When the reaction SiHCl3* → SiHCl2* + Cl* on Si-terminated tetragonal MoSi2(112) precovered with 3.6 (Cp) per nm² (1.65 nm² cell) is calculated with rev-vdW-DF2 (remark: the barrier may be too high, as the path starts above the reactants' lowest state; the layer rearranges into a higher form than its reference, and a lower one may exist; the search may have missed a lower arrangement of the layer; DFT didn't follow the whole path), the TS Si···Cl distance (bond cleavage) is 2.11 Å, the abs(ν$_{imag}$) at the TS, rigid slab is 125 cm^-1, the net Bader charge of the adsorbate at the transition state is -0.35 e and the zero-point energy correction to the forward activation energy is -0.01 eV.

We ran rev-vdW-DF2 on the dissociation of adsorbed Si$_{2}$Cl$_{6}$ into adsorbed SiCl$_{2}$SiCl$_{3}$ and Cl on the I-covered, Si-terminated NbSi$_{2}$(10$\bar{1}$2) surface (5.2 I nm⁻²) (in-plane cell area 1.53 nm²) (remark: DFT didn't follow the whole path) and found that its TS Si···Cl distance (bond cleavage) is 2.17 Å, its abs(ν$_{imag}$) at the TS, rigid slab is 26 cm^-1, its net Bader charge of the adsorbate at the transition state is -0.49 e and its zero-point energy correction to the forward activation energy is -0.02 eV.

We ran rev-vdW-DF2 on the SiHCl$_{3}$* → SiHCl$_{2}$* + Cl* elementary reaction on Si-terminated CoSi$_{2}$ ((111) facet) with 3.4 ethylcyclopentadienyl groups per nm² preadsorbed (in-plane cell area 1.49 nm²) (remark: the layer has a lower arrangement that the search missed; the barrier may be too high, as the path starts above the reactants' lowest state; the barrier may be too low, as DFT didn't follow the whole path) and found that its TS Si···Cl distance (bond cleavage) is 2.94 Å, its abs(ν$_{imag}$) at the TS, rigid slab is 92 cm^-1, its net Bader charge of the adsorbate at the transition state is -0.73 e and its zero-point energy correction to the forward activation energy is -0.07 eV.

When the cleavage of SiCl$_{4}$* into SiCl$_{3}$* and Cl* on the (100) face of Co/Si-terminated CoSi predosed with 3.2 Me-amd per square nanometre (1.56 nm² cell, Me-amd: N,N'-dimethylacetamidinate) is calculated with rev-vdW-DF2 (remark: the layer has a lower arrangement that the search missed; the barrier may be too low, as DFT didn't follow the whole path; a lower path may have been missed), the TS Si···Cl distance (bond cleavage) is 2.38 Å, the abs(ν$_{imag}$) at the TS, rigid slab is 50 cm^-1, the net Bader charge of the adsorbate at the transition state is -0.71 e and the zero-point energy correction to the forward activation energy is -0.05 eV.